DFT results

Q: What does GGA-PBEsol give for triclinic MgZn<sub>3</sub>Sn<sub>2</sub>SO<sub>7</sub> (No. 1) (distant dopant pair) (remark: doubtful: the reference from which the result counts may be unsound)?
A: The binding energy E<sub>b</sub> of the defect pair (negative for attraction) is -0.382 eV.

Task: estimate the HISS result for tetragonal Nb<sub>4</sub>VMn<sub>5</sub> (No. 123).
Answer: computed band gap E<sub>g</sub> 0.00 eV

Task: estimate the GGA-PBEsol result for the (100) facet of tetragonal Pd<sub>7</sub>InGe<sub>2</sub> (No. 139) (4.0 Å thick film).
Answer: surface energy per unit area 1.52 J/m²

Q: What does HSE give for the (001) facet of monoclinic Sr<sub>2</sub>SnS<sub>3</sub> (No. 15) (4.0 Å thick film)?
A: The ionisation energy is 4.13 eV.

Q: What does r²SCAN give for orthorhombic ordered CaHf<sub>1.5</sub>Zr<sub>0.5</sub>Ir<sub>2</sub> (No. 21)?
A: The crystallographic density D<sub>x</sub> is 11.13 g/cm3, the average nearest-neighbor distance is 2.783 Å, the cell length a is 6.299 Å, the lattice parameter b is 11.10 Å, the lattice parameter c is 6.301 Å and the average bond length from Hf to its 4 closest atoms is 2.670 Å.

Q: What does HISS+SOC give for the (110) surface of CuGaGe (F-43m) (4.1 Å film)?
A: The computed band gap E<sub>g</sub> is 0.00 eV.

Q: What does GGA-PBEsol give for hexagonal ordered MnCoSi<sub>0.5</sub>Ge<sub>0.5</sub> (No. 187)?
A: The cell length a is 3.969 Å, the lattice parameter c is 4.966 Å, the crystallographic density D<sub>x</sub> is 8.052 g/cm3, the average nearest-neighbor distance is 2.340 Å and the shortest interatomic distance is 2.291 Å.

Task: estimate the PET-MAD-S 1.6 (machine-learned potential) result for strontium at the barium position in tetragonal BaGa<sub>4</sub> (No. 139) (on 1 of 5 sublattice sites).
Answer: substitution energy 0.23 eV

Q: What does HSE give for the (010) facet of monoclinic Y<sub>4</sub>N<sub>2</sub>S<sub>2</sub>Se (No. 12) (7.6 Å thick film)?
A: The computed band gap E<sub>g</sub> is 2.55 eV.

Task: estimate the r²SCAN result for a (100)-oriented surface of tetragonal Rb2RuCl5Br (No. 107) (d_slab = 10.6 Å).
Answer: computed band gap E<sub>g</sub> 0.25 eV

Q: What does LDA give for Hf3N (P6322)?
A: The atomic volume is 16.5 Å³/atom.

Q: What does r²SCAN+rVV10 give for Ni substituting for Pt in MgPtIn4 (I4/mcm) (1 in 4)?
A: The substitution energy is 1.47 eV.

Task: estimate the PBEsol0 result for lithium niobate-type magnesium titanate.
Answer: computed largest E<sub>g</sub> near the Fermi energy 5.873 eV and computed HOMO-LUMO gap 5.873 eV
Experimentally, MgTiO3 (geikielite, R-3) has a band gap of 3.7 eV.

Q: What does GGA-PBEsol give for the (110) facet of tetragonal Ca<sub>3</sub>AgIn<sub>2</sub> (No. 123) (5.2 Å thick film) (remark: doubtful)?
A: The N(E) within ~0.2 eV of E<sub>F</sub> is 0.624 states/eV per atom.

Task: estimate the HISS+SOC result for the (100) facet of orthorhombic Ag<sub>2</sub>SnS<sub>2</sub>Se (No. 36) (6.1 Å thick film).
Answer: computed E<sub>g</sub>^dir 3.278 eV

Task: estimate the HSE result for As substituting for Sb (site 2 of 4) in In2Al3PSb4 (Imm2) (1 in 20).
Answer: computed largest E<sub>g</sub> near the Fermi energy 0.940 eV and computed HOMO-LUMO gap 0.940 eV

Q: What does GGA-PBEsol give for the (100) facet of tetragonal ZrV<sub>2</sub>B<sub>2</sub> (No. 139) (8.5 Å thick film)?
A: The average nearest-neighbor distance is 2.099 Å, the slab thickness between the outermost nuclei is 6.803 Å and the shortest interatomic distance is 1.702 Å.

Q: What does GGA-PBEsol give for the (110) facet of monoclinic Pd<sub>7</sub>Al<sub>3</sub> (No. 12) (3.9 Å thick film)?
A: The work function is 4.81 eV.

Task: estimate the HSE12s result for the (100) facet of tetragonal Ti<sub>2</sub>Si (No. 140) (9.1 Å thick film) (remark: doubtful: it includes the strain energy of another functional's geometry).
Answer: surface energy per unit area 3.01 J/m²

Q: What does PET-OMat-S (machine-learned potential) give for rhombohedral Co<sub>3</sub>Ga<sub>2</sub>Al<sub>2</sub> (No. 166)?
A: The atomic volume is 13.1 Å³/atom.

Q: What does GGA-PBEsol give for a neutral Y vacancy in YNiCu (Pmma) (24-atom cell)?
A: The average outward breathing displacement of the defect's nearest neighbours is -0.007 Å and the maximum change in position of a host atom is 0.448 Å.

Task: estimate the r²SCAN+rVV10 result for the (110) facet of tetragonal HfZr<sub>4</sub>Ag (No. 123) (4.4 Å thick film).
Answer: N(E) within ~0.2 eV of E<sub>F</sub> 1.063 states/eV per atom

Q: What does PET-OMat-S+D3(BJ) (machine-learned potential) give for selenium at the phosphorus position in triclinic CdSnPAs (No. 1) (on 1 of 10 sublattice sites)?
A: The substitution energy is -0.44 eV.

Task: estimate the r²SCAN result for a neutral vacant ruthenium site in rhombohedral CrRuFeGe (No. 160) (32-atom supercell) (remark: doubtful: the cell isn't fully relaxed).
Answer: total spin magnetic moment of the cell 0.829 Bohr magnetons and maximum site-projected spin moment 3.080 Bohr magnetons

Q: What does r²SCAN give for orthorhombic CaHf<sub>2</sub>Ir<sub>2</sub> (No. 69)?
A: The cell length a is 6.271 Å, the lattice parameter b is 6.274 Å, the lattice parameter c is 11.12 Å, the crystallographic density D<sub>x</sub> is 11.86 g/cm3, the average nearest-neighbor distance is 2.785 Å and the average bond length from Hf to its 4 closest atoms is 2.667 Å.

Task: estimate the PBEsol+DMFT result for silicon at the gallium position in hexagonal Ti<sub>2</sub>GaN (No. 194) (on 1 of 8 sublattice sites).
Answer: maximum PM-phase persistent d-shell moment 0.096 Bohr magnetons and largest instantaneous d-shell magnetic moment 1.555 Bohr magnetons

Q: What does vdW-DF give for P substituting for Te (next to 6 Te) in PbTe3 (P4/nmm) (1 in 24) (remark: doubtful)?
A: The N(E) within ~0.4 eV of E<sub>F</sub> is 0.419 states/eV per atom.

Q: What does PBEsol+D3(BJ) give for tin at the arsenic position in trigonal In<sub>2</sub>GaP<sub>2</sub>As (No. 164) (on 1 of 4 sublattice sites) (remark: doubtful: it includes the strain energy of another functional's geometry)?
A: The substitution energy is 0.23 eV.

Q: What does PET-OMat-S (machine-learned potential) give for monoclinic ordered Ba<sub>0.5</sub>Ca<sub>1.5</sub>LaN<sub>2</sub> (No. 6) (remark: doubtful: it includes the strain energy of another functional's geometry)?
A: The formation energy is -0.94 eV/atom.

Q: What does HSE give for the (100) surface of In4S3Se3 (C2) (19.6 Å film)?
A: The EA is 5.32 eV.

Task: estimate the r²SCAN+rVV10 result for cadmium at the tin position in tetragonal Sn<sub>6</sub>SiO<sub>8</sub> (No. 119) (on 1 of 12 sublattice sites).
Answer: computed largest E<sub>g</sub> near the Fermi energy 0.939 eV and computed HOMO-LUMO gap 0.939 eV

Q: What does GGA-PBEsol give for monoclinic Mn<sub>6</sub>Sn<sub>2</sub>CN (No. 12)?
A: The formation energy is -0.08 eV/atom.